According to PET-MAD-S 1.6 (machine-learned potential), Na3Cl2I in P-3m1, #164 has a formation energy per atom of -1.91 eV atom⁻¹.
According to PBEsol, Na6LiAuS4 in C2/m has a calculated minimum direct band gap of 2.752 eV.